Calculated properties

[r²SCAN] TiFeRh₆ in #123: smallest rhodium–rhodium separation d_min = 2.66 Å, first-neighbor distance r(Fe–Rh) = 2.67 Å, first-neighbor distance r(Ti–Rh) = 2.69 Å
[r²SCAN] La₂NiPN in #11: first-neighbor distance r(Ni–N) = 1.92 Å, first-neighbor distance r(Ni–P) = 2.31 Å, first-neighbor distance r(La–N) = 2.37 Å
[r²SCAN] HfRu6P4 in P-6m2: first-neighbor distance r(Ru–P) = 2.27 Å, first-neighbor distance r(Hf–P) = 2.90 Å
[r²SCAN] Cu8Ge3 in C2/m: first-neighbor distance r(Cu–Ge) = 2.53 Å, smallest copper–copper separation d_min = 2.56 Å
[r²SCAN] Ta₃Se₄ in #12: first-neighbor distance r(Ta–Se) = 2.57 Å
[r²SCAN] BaAu₃In₂ in #63: smallest gold–gold separation d_min = 2.73 Å, first-neighbor distance r(Au–In) = 2.73 Å, first-neighbor distance r(Ba–Au) = 3.45 Å
[r²SCAN] RhGe₄P₄ in #1: first-neighbor distance r(Ge–P) = 2.31 Å, first-neighbor distance r(Rh–P) = 2.40 Å
[r2SCAN+rVV10] Ca₃Bi₂F in #62: first-neighbor distance r(Ca–F) = 2.34 Å, first-neighbor distance r(Ca–Bi) = 3.14 Å